At the r2SCAN with semicore states level, an O atom (bonded to 2 Ga and 1 Zn at 1.84 to 1.97 Å) in amorphous mixed oxide of indium, gallium and zinc in the atomic proportions 1:3:6 (defect-free, quenched sample 3) (remark: such values missed their lab check; a learned potential made the glass) shows a ¹⁷O C_Q of 5.35 MHz.

At the r2SCAN+rVV10 level, the band of the antisymmetric C-H stretch of CH3 bonded to Si (4 modes per cell) at the reacting site after the step N-H* + SiMe3Cl → N-SiMe2Cl* + CH4 on NH2/NH-terminated β-Si3N4(0001) (6.0 NH2 nm⁻², 6.0 NH nm⁻²) (1.5 nm² cell) (remark: not checked against measurements; the product may have lower forms) shows a surface-normal component of the infrared intensity per cell of 8.1 km/mol.

According to HSE06 (relaxed in HSE06), nitrogen incorporated in place of oxygen in an amorphous In-Zn-O network (In-to-Zn ratio of 2 to 1) (at an O site originally bonded to In at 2.09 Å, In at 2.09 Å, In at 2.12 Å) (remark: a learned potential made the glass; not checked against measurements, and a related check on crystals missed; one site in one model; includes a lasting rearrangement of the glass) has a ΔE_rxn of O vacancy filling (½N2 reference, charge 0 → -1, EF = EC, negative when favored) of 1.74 eV and a ΔE_rxn of O vacancy filling (½N2 reference, charge +2 → -1, EF = EC, negative when favored) of 2.78 eV.

According to r2SCAN+rVV10, layered hexagonal GaN co-doped with 12.5 cat% Mg and 12.5 cat% Si, held flat (stress-free, one quasi-random Ga36Mg6Si6N48 cell) has a volume per cation of 21.61 Å³ and an axial ratio of 1.375.

At the ωB97M(2)//PBE0-D3(BJ) level, the gas-phase reaction Ir(iPr-amd)(C2H4)2 + H2 → IrH(C2H4)2 + HiPr-amd (iPr-amd: N,N'-diisopropylacetamidinato) (remark: not checked against measurements) shows a ΔH_298K for the reaction of 131.2 kJ/mol.

At the rev-vdW-DF2 with spin-orbit coupling level, the ML MoSe2/ML In2S3 vdW heterostructure (In2S3 in the polar α-In2Se3 phase) (2×2 on √3×√3 cells, rotated by 30°, the polar layer strained to fit, the polar layer's dipole towards MoSe2, which lies on its fourfold side) (remark: not checked against measurements) shows a theoretical E_gap of 1.12 eV.

At the ωB97M-V/C-PCM//B3LYP-D4 level, H3PO4-induced splitting of Ga(OH)2(H2O)-AsH2 (GaAs model cluster) at its Ga–As bond under aqueous conditions (no further explicit waters, etchant at 1 mol/L, a path on which the metal first binds the new group) (remark: this method missed its lab check; the change with temperature is unreliable; the metal has fewer neighbors than in many solids, so may react far more easily than its film; the metal may hold too few waters; ωB97M-V's barriers on metals are below measured ones) shows a base-10 logarithm of the per-bond Eyring rate in s⁻¹ at 80 °C and an etchant concentration of 1 mol L⁻¹ of 0.2 and a base-10 logarithm of the per-bond Eyring rate in s⁻¹ at 160 °C and an etchant concentration of 1 mol L⁻¹ of 2.5.

At the r2SCAN+rVV10 level, wurtzite Al0.75Sc0.25N with B on 8.33% of the cation sites ((0001) film at +2% biaxial strain, one quasi-random Al32Sc12B4N48 cell, lowest unconstrained path found for polarization reversal in 48 formula units) (remark: not checked against measurements) shows a barrier height for polarization switching of 55.0 meV per formula unit.

According to transition-state theory on optB88-vdW//r2SCAN+rVV10 (no better than guessing on published processes), the initial uptake of bis(cyclopentadienyl)ruthenium with no inhibitor on bare Ru(0001) versus 4H-SiC(0001), with one H on each top Si atom (precursor at 10 Pa) (remark: r2SCAN+rVV10 missed its lab check on sticking probabilities; first steps on ideal surfaces, not a film's selectivity; this approach missed its lab check on selectivity; uptake on H-terminated SiC may be too high; uptake on Ru(0001) may be too high) has a log10 of the uptake rate on Ru(0001) over that on H-terminated SiC (150 °C) of 33.0, a log10 of the uptake rate on Ru(0001) over that on H-terminated SiC (250 °C) of 27.3 and a log10 of the uptake rate on Ru(0001) over that on H-terminated SiC (350 °C) of 23.4.

At the RPBE//r2SCAN+rVV10 level, the reaction Ge2H6(g) → GeH3* + GeH3* (dissociative adsorption; the two halves go to facing atoms of two dimer rows) at whichever two nearby dimer atoms give the lowest path (bare Si and bare Si) on clean silicon-terminated germanium (001) surface, 2×1 (2.56 nm² cell) (remark: r2SCAN+rVV10 missed its lab check on barriers; a state with two lone dangling bonds may have a lower, spin-polarized form) shows an Ea from the adsorbed state of 0.67 eV, an energy of the transition state above the separated reactants of 0.79 eV, a reverse barrier of 2.05 eV and an Ea,overall (largest energy increase from any state to a later one) of 0.79 eV.

At the RPBE//rev-vdW-DF2 level, *MoOI → *MoI + *O on t-MoSi2(112) (tetragonal phase, Si-terminated) shows a barrier height from the adsorbed reactant to the transition state of 1.07 eV.

According to B3LYP-D4/C-PCM, the first transition state in the aqueous cleavage of the Si-O bond of SiH(OH)2-OSiH3 (a cluster model of hydrogen silsesquioxane) by water (helped by H3PO4) (3 further explicit waters, etchant at 1 mol/L, associative path; at this point: Si-O forms) has a distance between the central Si and the leaving O of 1.669 Å, a magnitude of the imaginary wavenumber of 104 cm^-1, a length of the forming Si–O bond of 2.364 Å and an angle θ between the incipient bond and the bond to the leaving group (LG) of 177 degrees.

At the ωB97M-V/SMD//B3LYP-D4 level, the aqueous cleavage of the Si-O bond of Si(OH)3-OAs(OH)2 (a cluster model of arsenic-doped oxide) by F⁻ (3 further explicit waters, etchant at 1 mol/L, associative path) (remark: this method missed its lab check) shows an overall free-energy barrier ΔG‡ (25 °C, largest climb from the reactants or any earlier minimum) of 42.4 kJ/mol, a base-10 logarithm of the per-bond Eyring rate in s⁻¹ at 25 °C and an etchant concentration of 1 mol L⁻¹ of 5.4 and a log10 of the bimolecular Eyring rate constant per bond (L mol⁻¹ s⁻¹, 25 °C, dilute limit) of 5.4.

According to DFT (r2SCAN), a Ti_Al center in AlAs has a Bader charge on Ti for defect charge state q = +1 of 1.57 e, a Bader charge on Ti for defect charge state q = 0 of 1.47 e and a Bader charge on Ti for defect charge state q = -1 of 1.27 e.

At the ωB97M-V//ωB97X-D3(BJ) level, gaseous LaCl2(SMe) (name: dichloro(methanethiolato)lanthanum) shows a S 3p contribution to the hole orbital after ionisation without geometry relaxation of 82 %, a La 5d contribution to the hole orbital after ionisation without geometry relaxation of 9 %, a H 1s contribution to the hole orbital after ionisation without geometry relaxation of 5 % and an rms radius of the hole orbital for vertical ionization of 1.5 Å.

According to r2SCAN-D4/SMD//B3LYP-D4 with no outer waters, the reaction [Cu(C2H8N2)(H2O)]⁺ + C2H8N2 ⇌ [Cu(C2H8N2)2]⁺ + H2O in aqueous solution (ligand, in any protonation state: ethylenediamine) (remark: the same calculation in ωB97M-V/SMD missed its lab check; the method's mean absolute error on like measurements is 8.8 log units) has a log10 K_assoc at T = 25 °C of 8.4.

At the scalar-relativistic r2SCAN level, the Cl + Ni system (two neutral atoms in free space) (lowest electronic state found) shows an energy of the next electron configuration found above the lowest at 0.3 Å separation of 0.17 eV, an energy of the next electron configuration found above the lowest at 0.45 Å separation of 0.81 eV, an energy of the next electron configuration found above the lowest at 0.5 Å separation of 0.25 eV, an energy of the next electron configuration found above the lowest at 1 Å separation of 0.47 eV, an energy of the next electron configuration found above the lowest at 1.1 Å separation of 0.39 eV and an energy of the next electron configuration found above the lowest at 1.2 Å separation of 0.89 eV.

At the DFT (r2SCAN) level, an O atom (bonded to 2 In, 1 Ga and 1 Zn; 3.87 Å from the defect) at an O vacancy holding one H (charge -1; as H on metal; the missing O was bonded to 1 In, 1 Ga and 2 Zn; nearest metals Zn at 1.6 Å, Zn at 1.9 Å, Ga at 2.2 Å, In at 2.6 Å and Ga at 3.0 Å) in a-InGaZnO4 obtained at a quenching rate of 3 K ps⁻¹ (remark: such values missed their lab check; a learned potential made the glass; metals trap two of the electrons, and in HSE06 such forms are almost never as stable as charge +1) shows a ¹⁷O C_Q of -2.46 MHz and an asymmetry parameter η of the electric field gradient tensor of 0.14.

At the r2SCAN with HSE06 band edges level, a W_i center in monoclinic HfO2 (remark: a lower state may be missing; spin-orbit coupling matters here, and is left out; less sure for a partly filled d or f shell; an unsure finite-size correction; a charge may not be stable; the host's gap may be too narrow) shows an E(5+/4+) - E_VBM of 1.90 eV, an E_CBM - E(5+/4+) of 3.79 eV, an E(4+/3+) - E_VBM of 2.13 eV and an E_CBM - E(4+/3+) of 3.56 eV.

At the optB88-vdW//rev-vdW-DF2 level, the reaction Ru(Me-amd)2(CO)2* + O* → Ru(CH3NC(CH3)NCH2)(Me-amd)(CO)2* + OH* on Ru(10-11) (Me-amd: N,N'-dimethylacetamidinate) (remark: the same calculation in rev-vdW-DF2 missed its lab check; a lower path, on which other bonds change too, may exist) shows a barrier height from the separately adsorbed reactants of 1.42 eV.

At the ωB97M-V//ωB97X-D3(BJ) level, the gas-phase dissociative electron attachment e⁻ + ReOCl3 → ReCl3⁻ + O (remark: not checked against measurements; a ground state's spin is unsure) shows a reaction threshold energy from thermochemistry at 0 K of 3.64 eV.

At the r2SCAN ΔSCF on r2SCAN+rVV10 geometries level, an N atom (bonded to 2 C and Hf) of intact adsorbed Hf(NMe2)4 on pristine Mo(110) (coverage 0.89 per nm²) (remark: not checked against measurements; the hole is probably overscreened in this small cell; a charge-transfer final state, so the main line may lie higher) shows a ΔBE(N 1s) vs. N bonded to 2 C and Hf in Hf(NMe2)4(g) after adding Φ of the adsorbate-free surface of 0.00 eV and a final-state (screening) part of the N 1s shift (relative to N bonded to 2 C and Hf in gaseous Hf(NMe2)4, after adding the adsorbate-free surface's work function) of -1.61 eV.

According to rev-vdW-DF2//r2SCAN+rVV10, the reaction Zr(NMe2)4 → Zr(NMe2)3* + NMe2* (with further changes of bonds; Zr(NMe2)4 = tetrakis(dimethylamido)zirconium) on hydroxylated ZrO2(-111) in the monoclinic phase, with 4.5 bridging OH/nm² (1.33 nm² cell) (remark: r2SCAN+rVV10 missed its lab check on barriers; a lower path may exist; includes a rearrangement of the surface) has an activation barrier relative to the adsorbed state of 1.39 eV.

According to r2SCAN-D4//ωB97X-D3(BJ), the gas-phase atomization of BH to B + H (remark: not checked against measurements) has a bond dissociation energy at 0 K of 3.29 eV.

According to rev-vdW-DF2, the reaction SiCl3I* → SiCl2I* + Cl* on Si-terminated NiSi2(111) (remark: not checked against measurements) has an energy of reaction with all species adsorbed separately of -1.12 eV.

According to ωB97M-V without VV10//ωB97X-D3(BJ), gaseous TeO (name: tellurium monoxide) (remark: not checked against measurements) has an isotropic static electronic polarizability of 6.03 Å³.

According to PBEsol + Landauer transport, O-doped Σ5 (310)[001] symmetric tilt grain boundary in fcc Ir (interstitial, 1.07 solute atoms per nm²) (remark: the same calculation in r2SCAN missed its lab check on pure metals' clean boundaries; may not be converged) has an additional specific resistance due to the solute of -0.058 fΩ m², an ASR (area-specific resistance) of 0.726 fΩ m², a ⟨R⟩, average electron reflection probability of 59.9 % and a Landauer G/A of 0.8252 ×10¹⁵ S/m².

According to transition-state theory on rev-vdW-DF2//r2SCAN+rVV10, H2 adsorbed on amorphous SiO2 with 4.1 OH per nm², carrying the product of O-H* + RuCp2 → O-Ru(C5H5)* + CpH (1.45 nm² cell) (remark: not checked against measurements; one patch of a glass that a learned potential made; the precursor's own reaction is doubtful; the slab has a lower form) has a lg(k_des/s⁻¹), molecular desorption, T = 150 °C of 12.6.

According to CCSD(T)//ωB97X-D3(BJ), the gas-phase ion-pair formation e⁻ + Rh(CO)(CNMe) → Rh(CNMe)⁻ + CO⁺ + e⁻ (CNMe: methyl isocyanide) (remark: not checked against measurements) has a reaction threshold energy from thermochemistry at 0 K of 14.76 eV.

At the DFT-PBEsol level, purple plague (AuAl2) (space group Fm-3m) (remark: not checked against measurements) shows an electron-phonon coupling parameter of 0.332, a transport lambda from the Eliashberg transport spectral function, 2∫α²_trF(ω)/ω dω of 0.309 and an ω_log of 18.3 meV.

According to scalar-relativistic r2SCAN, the Cd + Bi system (two neutral atoms in free space) (lowest electronic state found, spin-unrestricted) has a Nα − Nβ at R = 1.6 Å of 1, a Nα − Nβ at R = 1.8 Å of 1, a Nα − Nβ at R = 2 Å of 1, a Nα − Nβ at R = 2.2 Å of 1, a Nα − Nβ at R = 2.4 Å of 1 and a Nα − Nβ at R = 2.6 Å of 3.

At the hybrid DFT (HSE06) level, W on Ga's site in zinc-blende GaP (space group F-43m) (in its lowest form at each charge) (remark: not checked against measurements) shows a diagonal component of the isotropic elastic dipole tensor, P11 = P22 = P33 (charge state -1, EF at VBM, positive for lattice expansion) of 0.6 eV.